DFT results

Task: estimate the HSE result for Ti_Al-S_N in wurtzite aluminum nitride (charge +1, spin 1/2, about Cs symmetry, nucleus: Al with 3 N at 1.85 to 1.86 Å and 1 S at 2.21 Å, 3.79 Å from the atom with the most spin, mean of 2 alike) (remark: the isotropic part lacks core polarization).
Answer: isotropic ²⁷Al hyperfine coupling a 8.81 MHz and axial ²⁷Al hyperfine coupling b (A∥ = a + 2b) 1.25 MHz